Calculated properties

crystal & space group & case & theory & calculated electronic band gap [eV] \\
\hline
PtSnSe$_4$ & C2/m & 2D sheet, 1-layer & r2SCAN+D3(BJ)-ATM & 1.05 \\
Bi$_2$Sb$_2$TeSe$_5$ & - & 2D sheet & hybrid DFT (HSE06) & 1.11 \\